First-principles data

amorphous InGaZnO4 generated with a cooling rate of 3 K/ps, O atom (neighbours Ga at 1.82 Å (which has 4 O), Zn at 1.89 Å (3 O), In at 2.23 Å (6 O); 2.67 Å from the defect) at an O vacancy (charge 0; the missing O was bonded to 1 Ga and 2 Zn; nearest metals Zn at 1.5 Å, Ga at 1.7 Å, Zn at 1.9 Å, Zn at 3.2 Å and Zn at 3.5 Å), spectral broadening 1 eV, measured ZnO peak used as the energy calibration standard; r2SCAN with a full core hole (remark: not checked against measurements; a learned potential made the glass); peak cross-section of the O K-edge absorption (1st of 4 peaks) 1.15 Mb; peak cross-section of the O K-edge absorption (2nd of 4 peaks) 0.60 Mb; peak cross-section of the O K-edge absorption (3rd of 4 peaks) 0.55 Mb; peak cross-section of the O K-edge absorption (4th of 4 peaks) 0.45 Mb
In/Lu co-substituted wurtzite AlN with cation-site fractions of 8.33% In and 8.33% Lu, unstressed single-domain crystal, disorder represented by a single Al40In4Lu4N48 quasirandom cell; r2SCAN+rVV10 (remark: not checked against measurements); elastic constant C11 349 GPa; elastic constant C12 139 GPa; elastic constant C13 113 GPa; elastic constant C33 329 GPa; elastic constant C44 103 GPa
4H-SiC (P63mc) with Sb on 1.56% of the C sites (7.6×10²⁰ cm⁻³), periodic array of neutral dopants, site beside 4 Si (hexagonal), at the undoped r2SCAN lattice, site symmetry 3m, no spin-orbit coupling; LAK on r2SCAN geometries (remark: the same calculation in HSE06 missed its lab check; another form is close in energy, and other methods may prefer it); computed change in the band gap (undoped host with as many electrons in jellium) -0.019 eV; optical effective mass (undoped host with as many electrons in jellium) 0.432 m_e; unscreened plasma energy (undoped host with as many electrons in jellium) 1.55 eV
MoSi2-type Ti2Zn (space group I4/mmm), r2SCAN structure; r2SCAN + Boltzmann transport with a constant mean free path (remark: this method missed its lab check); apparent carrier density from the size of the mean Hall coefficient at 295 K 7.10 ×10²² cm⁻³; Hall mobility at 295 K per nm of mean free path 0.797 cm²/(V s)
S replacing Sc at the coincidence interface between Al3Sc(111) and Ru(0001), ground-state site, 1 solute atom / 0.87 nm², 3:13 surface-cell match, in-plane rotation 16.1°, strain in Ru 2.7% and 2.7%; DFT-r2SCAN (remark: an idealized interface, with no sites tried inside the Ru); shortest S-Ru distance from the solute 2.26 Å; shortest S-Al distance from the solute 2.90 Å; Bader charge of the S solute -0.75 e; Voronoi volume of the S solute 15.2 Å³
dissociative electron capture by gaseous TaO2H to give Ta(O)H⁻ and atomic oxygen; ωB97M-V//ωB97X-D3(BJ) (remark: not checked against measurements); thermochemical threshold energy at 0 K 5.78 eV
clean NiAl(110), S atom (bonded to 2 O, and to Ni of the surface) of intact adsorbed SO2, coverage = 1.08/nm2; r2SCAN ΔSCF on r2SCAN+rVV10 geometries (remark: not checked against measurements); core-level S 2p3/2 binding-energy shift (relative to S bonded to 2 O in gaseous SO2, after adding the adsorbate-free surface's work function) -5.40 eV; initial-state part of the S 2p3/2 shift (relative to S bonded to 2 O in gaseous SO2, after adding the adsorbate-free surface's work function) -1.10 eV; final-state (screening) part of the S 2p3/2 shift (relative to S bonded to 2 O in gaseous SO2, after adding the adsorbate-free surface's work function) -4.30 eV
MoO(CH2CHCHCH2)* dissociation into MoO* and CH2CHCHCH2* on Mo(110); harmonic transition-state theory on RPBE//rev-vdW-DF2 (remark: close to its periodic image, so may depend on the cell's size); log10 of the forward rate constant in s⁻¹ (200 °C) 4.3; log10 of the forward rate constant in s⁻¹ (300 °C) 5.9; log10 of the forward rate constant in s⁻¹ (400 °C) 7.1
V_O defect in amorphous In-Ga oxide, In/Ga = 1/2, realization no. 5 of the 180-atom cell; HSE06 + transition-state theory with r2SCAN prefactors (remark: a learned potential made the glass; not checked against measurements); activation energy of the defect's diffusivity (charge +2, 100 to 400 °C) 1.08 eV; log10 of the diffusivity's Arrhenius prefactor in cm²/s (charge +2, 100 to 400 °C) -2.0
chlorine–chromium neutral-atom pair in isolation, lowest electronic state found, head-on collision, vs. center-of-mass energy; scalar-relativistic LDA (remark: not checked against measurements); distance of closest approach (at 1000 eV) 0.4694 Å; distance of closest approach (at 3000 eV) 0.3109 Å
gas-phase reaction cyclo[CH2CH2CH2CHCH] → cyclo[CH2CH2CHCHCH] + H; r2SCAN-D4//PBE0-D3(BJ) (remark: not checked against measurements); reaction enthalpy at 298 K 321.3 kJ/mol
Cu (111), bare, reaction AlHMe2 → AlHMe* + Me* (AlHMe2 = hydridodimethylaluminium), 0.88 nm² of surface per supercell; RPBE//r2SCAN+rVV10 (remark: not checked against measurements); reaction energy (from the separated reactants to the adsorbed products) -0.03 eV
wurtzite GaN (space group P6_3mc, no. 186), Mo interstitial, most stable configuration of each charge state; DFT-HSE06 (remark: not checked against measurements); transition level above valence band (+3/+2) 1.54 eV; pressure coefficient of the transition level's height above the valence band (+3/+2) -7 meV/GPa; pressure coefficient of the transition level's depth below the conduction band (+3/+2) 46 meV/GPa
aqueous conversion of [Zn(C3H6NO2)(H2O)4]⁺ (octahedral, singlet, ligand bound by 1 amine N and 1 carboxyl O) to [Zn(C3H6NO2)(H2O)3]⁺ (trigonal bipyramidal, singlet, ligand bound by 1 amine N and 1 carboxyl O), balanced by liquid water; ligand, in any protonation state: L-alaninate; r2SCAN-D4/SMD//B3LYP-D4 with no outer waters (remark: not checked against measurements); standard Gibbs energy change at 25 °C 7.5 kJ/mol
single Cu atom on freestanding pristine monolayer 1T-SnS2, TS for passing through the sheet; r2SCAN+rVV10 (remark: the spin state depends on the k-mesh); Hirshfeld moment of Cu 0.02 μB; net spin moment 1 μB
tetragonal SrTiO3 (space group I4/mcm), Cu on Ti's site, charge -2, spin 1/2, about C1 symmetry, nucleus: Ti with 6 O at 1.80 to 2.06 Å, 3.86 Å from the atom with the most spin; DFT-HSE06 (remark: not checked against measurements; some of the distortion may be the host's own); quadrupole coupling eQVzz/h of ⁴⁷Ti -17.9 MHz; field-gradient asymmetry η 0.15